bixbyite In2O3, S(O), net charge 0 e | r2SCAN (remark: such values missed their lab check, which had only other elements) | In 3d core-electron binding energy shift ΔCEBE referenced to defect-free bulk (initial-state model, mean of 3 atoms at a distance of 2.4 Å from the defect centre) 0.22 eV | In 3d XPS binding energy shift from the pristine host (initial-state approximation, one atom 2.5 Å away from the defect center) 0.25 eV
InGaZnO4 (space group #10), V(In)–V(O) center, row-ordered Ga/Zn, charge state -1, at the O site (1 Zn at 1.98 Å, 3 In at 2.15–2.17 Å) and the In site (6 O at 2.15–2.21 Å) | r2SCAN (remark: such values missed their lab check, which had only other elements) | In 3d core-electron binding energy shift ΔCEBE referenced to defect-free bulk (initial-state model, mean of 2 atoms at a distance of 2.7 Å from the defect centre) 0.15 eV | Zn 2p XPS binding energy shift from the pristine host (initial-state approximation, one atom 2.9 Å away from the defect center) 0.48 eV | In 3d core-electron binding energy shift ΔCEBE referenced to defect-free bulk (initial-state model, mean of 2 atoms at a distance of 3.4 Å from the defect centre) -0.59 eV | In 3d core-electron binding energy shift ΔCEBE referenced to defect-free bulk (initial-state model, mean of 2 atoms at a distance of 4.1 Å from the defect centre) -0.82 eV